Task: estimate the HSE06 on r²SCAN geometries result for an In atom (bonded to 6 O; to 5 O without the defect; 2.61 Å from the defect) at interstitial H (charge +1; as a hydroxyl; nearest metals In at 2.5 Å, Zn at 2.6 Å, In at 2.6 Å, Zn at 2.7 Å and Ga at 2.9 Å) in a-InGaZnO4 at a low density of 5.53 g/cm³ (remark: such values missed their lab check, which had only other elements; a learned potential made the glass; includes a lasting rearrangement of the glass).
Answer: indium-115 quadrupolar coupling C_Q 194 MHz

Task: estimate the LAK on r²SCAN geometries result for an In atom (bonded to 6 O; 3.65 Å from the defect) at an O vacancy holding two H (charge 0; as two H on metals; the missing O was bonded to 1 In and 2 Zn; nearest metals Zn at 2.2 Å, In at 2.2 Å, Zn at 2.4 Å, In at 2.9 Å and Zn at 3.2 Å) in amorphous indium gallium zinc oxide with an atomic ratio of In:Ga:Zn = 2:1:3 (remark: such values missed their lab check, which had only other elements; a learned potential made the glass).
Answer: indium-115 quadrupolar coupling C_Q -213 MHz

Task: estimate the HSE06 on r²SCAN geometries result for an In atom (with a share of the trapped electrons; neighbours O at 2.16, 2.24 and 2.33 Å; nearest metal Zn at 2.65 Å; 4.11 Å from the defect) at an O vacancy holding one H (charge -1; as H on metal; the missing O was bonded to 1 Ga and 3 Zn; nearest metals Ga at 1.7 Å, Zn at 2.0 Å, Zn at 2.5 Å, Zn at 2.6 Å and Zn at 3.3 Å) in amorphous indium gallium zinc oxide with an atomic ratio of In:Ga:Zn = 1:1:4 (remark: such values missed their lab check, which had only other elements; a learned potential made the glass; it may ionize in a larger cell; metals trap two of the electrons, and in HSE06 such forms are almost never as stable as charge +1; includes a lasting rearrangement of the glass).
Answer: indium-115 quadrupolar coupling C_Q -388 MHz and η_Q 0.13

Q: What does HSE06 on r²SCAN geometries give for an In atom (bonded to 6 O; 3.43 Å from the defect) at interstitial H (charge +1; as a hydroxyl; nearest metals Ga at 2.4 Å, In at 2.4 Å, In at 2.7 Å, Zn at 2.8 Å and Zn at 3.0 Å) in amorphous indium gallium zinc oxide with an atomic ratio of In:Ga:Zn = 2:1:2 (remark: such values missed their lab check, which had only other elements; a learned potential made the glass)?
A: The indium-115 quadrupolar coupling C_Q is 227 MHz.

Q: What does HSE06 on r²SCAN geometries give for an In atom (bonded to 5 O; 3.86 Å from the defect) at an O vacancy (charge +2; the missing O was bonded to 4 In; nearest metals In at 2.4 Å, In at 2.5 Å, In at 2.6 Å, In at 3.1 Å and In at 3.2 Å) in amorphous ternary oxide containing indium and gallium in a mole ratio of 3 to 1 (remark: such values missed their lab check, which had only other elements; a learned potential made the glass; includes a lasting rearrangement of the glass)?
A: The indium-115 quadrupolar coupling C_Q is 269 MHz.

Q: What does LAK on r²SCAN geometries give for an In atom (bonded to 5 O; 3.31 Å from the defect) at an O vacancy holding one H (charge -1; as H on metal; the missing O was bonded to 3 In and 1 Zn; nearest metals Ga at 1.7 Å, In at 1.7 Å, In at 2.5 Å, In at 2.9 Å and Zn at 3.2 Å) in amorphous indium gallium zinc oxide with an atomic ratio of In:Ga:Zn = 4:1:1 (remark: such values missed their lab check, which had only other elements; a learned potential made the glass; metals trap two of the electrons, and in HSE06 such forms are almost never as stable as charge +1; the sign means little, as η is near 1)?
A: The indium-115 quadrupolar coupling C_Q is -67 MHz.

Task: estimate the LAK on r²SCAN geometries result for an In atom (bonded to 4 O; 3.27 Å from the defect) at an O vacancy (charge +2; the missing O was bonded to 3 In; nearest metals In at 2.2 Å, In at 2.4 Å, In at 2.6 Å, In at 3.2 Å and Zn at 3.3 Å) in amorphous ternary oxide containing indium and zinc in a mole ratio of 2 to 1 (remark: such values missed their lab check, which had only other elements; a learned potential made the glass).
Answer: indium-115 quadrupolar coupling C_Q -233 MHz

Q: What does HSE06 on r²SCAN geometries give for an In atom (bonded to 4 O; to 5 O without the defect; 3.12 Å from the defect) at an O vacancy holding two H (charge +2; as one H on metal and a hydroxyl; the missing O was bonded to 2 Ga and 1 Zn; nearest metals Ga at 1.9 Å, Ga at 2.0 Å, Zn at 2.9 Å, Ga at 3.3 Å and Ga at 3.3 Å) in amorphous indium gallium zinc oxide with an atomic ratio of In:Ga:Zn = 1:3:2 (remark: such values missed their lab check, which had only other elements; a learned potential made the glass)?
A: The indium-115 quadrupolar coupling C_Q is 253 MHz.

Task: estimate the HSE06 on r²SCAN geometries result for an In atom (bonded to 5 O; to 6 O without the defect; 2.71 Å from the defect) at an O vacancy (charge +2; the missing O was bonded to 4 In; nearest metals In at 2.1 Å, In at 2.3 Å, In at 2.7 Å, In at 2.9 Å and In at 3.2 Å) in amorphous indium gallium zinc oxide with an atomic ratio of In:Ga:Zn = 10:1:1 (remark: such values missed their lab check, which had only other elements; a learned potential made the glass).
Answer: indium-115 quadrupolar coupling C_Q -141 MHz

Task: estimate the HSE06 on r²SCAN geometries result for an In atom (bonded to 6 O; to 5 O without the defect; 3.66 Å from the defect) at interstitial H (charge +1; as a hydroxyl; nearest metals In at 2.6 Å, In at 2.6 Å, In at 2.7 Å, In at 3.1 Å and In at 3.3 Å) in amorphous indium gallium zinc oxide with an atomic ratio of In:Ga:Zn = 3:1:2 (remark: such values missed their lab check, which had only other elements; a learned potential made the glass).
Answer: indium-115 quadrupolar coupling C_Q 337 MHz

Q: What does DFT-r2SCAN give for an In atom (neighbours O at 2.13, 2.22, 2.30, 2.36, 2.36 and 2.54 Å; H at 1.95 Å; nearest metal Ga at 3.19 Å; 1.95 Å from the defect) at an O vacancy holding two H (charge 0; as two H on metals; the missing O was bonded to 1 In and 2 Ga; nearest metals Ga at 1.9 Å, Ga at 2.0 Å, In at 2.2 Å, In at 3.2 Å and Ga at 3.2 Å) in amorphous In-Ga oxide (In:Ga = 1:1) (remark: such values missed their lab check, which had only other elements; a learned potential made the glass)?
A: The indium-115 quadrupolar coupling C_Q is -193 MHz and the η_Q is 0.26.

Task: estimate the r²SCAN with semicore states result for an In atom (bonded to 6 O at 2.03 to 2.42 Å) in amorphous indium gallium zinc oxide with an atomic ratio of In:Ga:Zn = 2:2:1 (melt-quench model no. 5, without defects) (remark: such values missed their lab check, which had only other elements; a learned potential made the glass).
Answer: indium-115 quadrupolar coupling C_Q -376 MHz

Q: What does HSE06 on r²SCAN geometries give for an In atom (bonded to 6 O; 3.84 Å from the defect) at interstitial H (charge -1; as H on metal; nearest metals Ga at 1.6 Å, In at 2.1 Å, Ga at 2.9 Å, Ga at 3.3 Å and Ga at 3.7 Å) in amorphous indium gallium zinc oxide with an atomic ratio of In:Ga:Zn = 2:1:1 (remark: such values missed their lab check, which had only other elements; a learned potential made the glass; usually not the lowest form at this charge; includes a lasting rearrangement of the glass; the sign means little, as η is near 1)?
A: The indium-115 quadrupolar coupling C_Q is -115 MHz.

Task: estimate the LAK on r²SCAN geometries result for an In atom (bonded to 5 O; to 4 O without the defect; 3.06 Å from the defect) at an O vacancy holding two H (charge +2; as one H on metal and a hydroxyl; the missing O was bonded to 4 In; nearest metals In at 1.9 Å, In at 2.2 Å, In at 2.3 Å, In at 2.3 Å and Zn at 3.5 Å) in amorphous In-Zn oxide (In:Zn = 1:1) (remark: such values missed their lab check, which had only other elements; a learned potential made the glass).
Answer: indium-115 quadrupolar coupling C_Q 243 MHz

Q: What does HSE06 on r²SCAN geometries give for an In atom (bonded to 6 O; 3.05 Å from the defect) at interstitial H (charge +1; as a hydroxyl; nearest metals Zn at 2.4 Å, In at 2.7 Å, In at 2.9 Å, In at 2.9 Å and In at 2.9 Å) in amorphous indium gallium zinc oxide with an atomic ratio of In:Ga:Zn = 5:1:3 (remark: such values missed their lab check, which had only other elements; a learned potential made the glass; includes a lasting rearrangement of the glass)?
A: The indium-115 quadrupolar coupling C_Q is -222 MHz.

Q: What does DFT-r2SCAN give for an In atom (bonded to 6 O; 3.44 Å from the defect) at interstitial H (charge -1; as a hydroxyl; nearest metals Zn at 2.3 Å, Zn at 2.3 Å, Zn at 2.6 Å, Zn at 2.7 Å and Zn at 2.9 Å) in amorphous ternary oxide containing indium and zinc in a mole ratio of 1 to 5 (remark: such values missed their lab check, which had only other elements; a learned potential made the glass; it may ionize in a larger cell; metals trap two of the electrons, and in HSE06 such forms are almost never as stable as charge +1)?
A: The indium-115 quadrupolar coupling C_Q is 214 MHz and the η_Q is 0.82.

Task: estimate the HSE06 on r²SCAN geometries result for an In atom (bonded to 5 O; to 6 O without the defect; 2.66 Å from the defect) at an O vacancy holding two H (charge +2; as one H on metal and a hydroxyl; the missing O was bonded to 3 In and 1 Zn; nearest metals Zn at 2.1 Å, In at 2.1 Å, In at 2.2 Å, In at 2.7 Å and Zn at 2.8 Å) in amorphous ternary oxide containing indium and zinc in a mole ratio of 1 to 3 (remark: such values missed their lab check, which had only other elements; a learned potential made the glass).
Answer: indium-115 quadrupolar coupling C_Q 170 MHz

Q: What does DFT-r2SCAN give for an In atom (bonded to 5 O; 3.59 Å from the defect) at an O vacancy (charge +2; the missing O was bonded to 4 In; nearest metals In at 2.2 Å, In at 2.3 Å, In at 2.3 Å, In at 2.7 Å and In at 3.6 Å) in amorphous In2O3 (a-In2O3) (remark: such values missed their lab check, which had only other elements; a learned potential made the glass; includes a lasting rearrangement of the glass)?
A: The indium-115 quadrupolar coupling C_Q is -198 MHz and the η_Q is 0.32.

Q: What does HSE06 on r²SCAN geometries give for an In atom (neighbours O at 2.11, 2.18, 2.24, 2.25 and 2.29 Å; H at 1.87 Å; nearest metal In at 3.07 Å; 1.87 Å from the defect) at an O vacancy holding two H (charge +2; as one H on metal and a hydroxyl; the missing O was bonded to 3 In; nearest metals In at 2.0 Å, In at 2.3 Å, In at 2.6 Å, In at 2.9 Å and In at 3.3 Å) in amorphous indium gallium zinc oxide with an atomic ratio of In:Ga:Zn = 5:1:6 (remark: such values missed their lab check, which had only other elements; a learned potential made the glass)?
A: The indium-115 quadrupolar coupling C_Q is 190 MHz and the η_Q is 0.43.

Task: estimate the DFT-r2SCAN result for an In atom (bonded to 5 O; 2.94 Å from the defect) at an O vacancy (charge 0; the missing O was bonded to 1 Ga and 3 Zn; nearest metals Ga at 1.4 Å, Zn at 1.7 Å, Zn at 2.0 Å, Zn at 2.2 Å and In at 2.9 Å) in amorphous indium gallium zinc oxide with an atomic ratio of In:Ga:Zn = 1:1:2 (remark: such values missed their lab check, which had only other elements; a learned potential made the glass).
Answer: indium-115 quadrupolar coupling C_Q 281 MHz and η_Q 0.29

Q: What does LAK on r²SCAN geometries give for an In atom (bonded to 3 O and 1 H; to 5 O without the defect; 1.79 Å from the defect) at an O vacancy holding one H (charge +1; as H on metal; the missing O was bonded to 1 In and 2 Zn; nearest metals In at 1.8 Å, Zn at 2.1 Å, Zn at 2.7 Å, In at 3.6 Å and In at 3.6 Å) in amorphous In-Zn oxide (In:Zn = 5:1) (remark: such values missed their lab check, which had only other elements; a learned potential made the glass)?
A: The indium-115 quadrupolar coupling C_Q is 217 MHz.

Task: estimate the HSE06 on r²SCAN geometries result for an In atom (bonded to 6 O at 2.05 to 2.54 Å) in amorphous ternary oxide containing indium and gallium in a mole ratio of 1 to 5 (melt-quench model no. 2, without defects) (remark: such values missed their lab check, which had only other elements; a learned potential made the glass).
Answer: indium-115 quadrupolar coupling C_Q -266 MHz

Task: estimate the LAK on r²SCAN geometries result for an In atom (bonded to 5 O; 2.97 Å from the defect) at interstitial H (charge -1; as a hydroxyl; nearest metals In at 2.7 Å, In at 2.8 Å, In at 2.9 Å, In at 3.0 Å and Zn at 3.1 Å) in amorphous indium gallium zinc oxide with an atomic ratio of In:Ga:Zn = 3:1:1 (remark: such values missed their lab check, which had only other elements; a learned potential made the glass; metals trap two of the electrons, and in HSE06 such forms are almost never as stable as charge +1; includes a lasting rearrangement of the glass).
Answer: indium-115 quadrupolar coupling C_Q 72 MHz

Q: What does HSE06 on r²SCAN geometries give for an In atom (bonded to 5 O; 3.21 Å from the defect) at interstitial H (charge -1; as H on metal; nearest metals Zn at 1.7 Å, In at 2.0 Å, Ga at 2.5 Å, Zn at 3.0 Å and In at 3.1 Å) in amorphous indium gallium zinc oxide with an atomic ratio of In:Ga:Zn = 4:2:3 (remark: such values missed their lab check, which had only other elements; a learned potential made the glass; usually not the lowest form at this charge; includes a lasting rearrangement of the glass)?
A: The indium-115 quadrupolar coupling C_Q is 284 MHz.